Simulation summary

crystal, space group, case, functional, largest spin moment on one atom [μB]
Cs2IrClBr5, I4mm, "(100) surface, 7.4 Å film", r2SCAN+D3(BJ)-ATM, 0.597
monoclinic RuCs4O4, C2/m, -, HSE06, 1.153
triclinic MoZrHfO6, P1, -, revM11, 1.757
(110) tetragonal AlCo2Ir surface, P4/mmm, 5.5 Å film, r2SCAN+rVV10, 1.860